Simulation summary

At the SevenNet-0 (machine-learned potential) level, W substituting for Sc in ScRhAu2 in P4/mmm (1 in 8) shows a substitutional energy of 3.17 eV. At the PBEsol level, Ge substituting for Al in LaGa2Al2 in I4/mmm (5.56% Ge) shows a D(E) averaged from about 0.4 eV below to about 0.4 eV above E_F of 0.435 states/eV per atom.